Compound; Space group; System; Functional; Remark; Result
CoPt8; I4/mmm; -; DFT (PBEsol); -; "near-E_F spin polarization -33.01 %; G_Hill 95.50 GPa; E_VRH 257.2 GPa; elastic stiffness c11 418.1 GPa; elastic stiffness c12 185.5 GPa; elastic stiffness c13 234.0 GPa"
CuLa₂O₆Y; P2/m; -; SevenNet-0 (machine-learned potential); -; highest Γ-point phonon frequency of the simulation cell 555.1 cm⁻¹
BiHf₂Ir₂Sb; P4̄m2; -; hybrid DFT (HSE06); -; ΔE_mix vs. F4̄3m HfIrSb and F4̄3m HfIrBi 2.271 meV atom⁻¹
ordered Mg₀.₅Zn₀.₅SiAs₂; Pc; -; PBEsol+U; -; directionally averaged hole effective mass (harmonic mean) 0.236 mₑ
InAlSi2; P4/mmm; -; rev-vdW-DF2; -; computed band-gap energy 0.0 eV
BCaCu₂Zn₂; P4/mmm; -; DFT (PBEsol); -; V/N 15 Å³ per atom
MgPd₂Pt; P4/mmm; biaxial ε_∥ = +1%, (001) plane; PET-OMat-S (machine-learned potential); -; softest optical mode frequency at q = 0 (negative if unstable) 113.2 cm⁻¹
OSc₃Zn; Pm3̄m; -; hybrid DFT (HSE06); -; DOS near E_F (about ±0.4 eV) 0.357 states/eV per atom
Cd₂HgMg₃Se₆; P3m1; -; DFT (PBEsol); -; Debye temperature Θ_D from the average sound velocity 190.4 K
ordered Ba₀.₅Ca₀.₅S; R3̄m; in the unit cell of SrCaS₂; DFT (r2SCAN); -; "average nearest-neighbour interatomic distance 2.886 Å; average distance from the Ba site to its 6 nearest neighbors 3.057 Å"
Sn₂Zn; C2/m; -; DFT (PBEsol); -; heat of formation 0.1 eV/atom
ordered CdSiP₁.₅As₀.₅; C2; -; PET-OMAD-S (machine-learned potential); -; "G_Hill 36.86 GPa; E_VRH 95.36 GPa; Hill-averaged Poisson ratio 0.294; longitudinal sound velocity v_l (polycrystalline) 5.404 km s⁻¹; transverse elastic wave velocity in the polycrystal 2.920 km s⁻¹; Debye temperature Θ_D from the average sound velocity 348.7 K"
MnCo2Al; Fm-3m; +2.4% biaxial strain in the (111) plane; DFT (r2SCAN); -; softest optical mode frequency at q = 0 (negative if unstable) 217.8 cm⁻¹
hcp Ir; P6₃/mmc; biaxial ε_∥ = +1.2%, (112̄0) plane; PET-OMat-S (machine-learned potential); without LO-TO splitting; maximum zone-center phonon frequency (no LO-TO splitting) 180 cm⁻¹
Re₃S₄SeTe; Cm; -; HSE06+D3(BJ); -; DOS near E_F (about ±0.4 eV) 0.214 states/eV per atom
orthorhombic Mo₂O₈Zr; -; biaxial ε_∥ = +1.6%, (001) plane; hybrid DFT (HSE06); -; computed min. direct gap 4.856 eV